First-principles data

formula; case; theory; remark; anharmonic wavenumber (Morse estimate) [cm-1]
(101) surface of α-cristobalite SiO2 with 4.9 Q³ silanols/nm²; "band of the O-H stretch of weakly hydrogen-bonded OH bonded to Si (the higher in wavenumber of 2 such; 2 modes per cell) at the reacting site before the step Ru(chd)(CO)3 → Ru(chd)(CO)2* + CO (chd = 1,3-cyclohexadiene), 1.6 nm² supercell"; r²SCAN+rVV10; "such values missed their lab check in r2SCAN+rVV10; rough for a hydrogen-bonded group"; 3582
hydroxylated α-Al2O3(0001) surface with 15.3 bridging OH groups per nm²; "band of the O-H stretch of weakly hydrogen-bonded OH bonded to two Al (the lower in wavenumber of 2 such; one mode per cell) at the reacting site before the step O-H* + O-SiMe2(NMe2)* → (O)2SiMe2* + HNMe2 (earlier: SiMe2(NMe2)2 binds at O-H and loses NMe2 as HNMe2), 1.4 nm² supercell"; r²SCAN+rVV10; "such values missed their lab check in r2SCAN+rVV10; rough for a hydrogen-bonded group"; 3666